1. third transition state in the aqueous cleavage of the Si-Si bond of SiHF-Si on an edge of a ten-atom cage cut from silicon and capped with H, as on a (100) face (a cluster model of silicon) by HF2⁻ with NH4⁺, 3 further explicit waters, etchant at 1 mol/L, its parts already together, associative path; at this point: Si-O forms and H transfer: ωB97M-V/SMD//B3LYP-D4 charge of the central Si in Knizia's intrinsic atomic orbital scheme 1.36 e, q_IAO(leaving Si) -0.28 e, Wiberg bond index of the forming Si–O bond 0.04
2. third transition state in the aqueous cleavage of the Si-Si bond of SiH(SiH3)2-SiH3 (a cluster model of silicon) by F⁻, 3 further explicit waters, etchant at 1 mol/L, associative path; at this point: Si-O forms and H transfer: ωB97M-V/SMD//B3LYP-D4 charge of the central Si in Knizia's intrinsic atomic orbital scheme 0.72 e, q_IAO(leaving Si) -0.06 e, Wiberg bond index of the forming Si–O bond 0.26